According to r²SCAN+rVV10, Rb2Cr2SnSe6 (C2/m) has an electron effective mass for density of states calculations of 2.4 m_0, an effective density of states at the conduction band edge at 300 K of 9.6e+19 per cm³, a gap to the next-higher conduction band in the same spin channel of 0.00 eV, an effective mass of a hole (m*h) of 1.0 m_0, a hole DOS effective mass of 2.6 m_0 and a valence-band effective DOS at 300 K of 1.1e+20 per cm³.
At the r²SCAN level, SrZnSbF (P4/nmm) shows an electron effective mass for density of states calculations of 0.40 m_0, an effective density of states at the conduction band edge at 300 K of 6.4e+18 per cm³, a ΔE to next CB of 1.45 eV, an effective mass of a hole (m*h) of 0.39 m_0, a hole DOS effective mass of 3.8 m_0 and a valence-band effective DOS at 300 K of 1.9e+20 per cm³.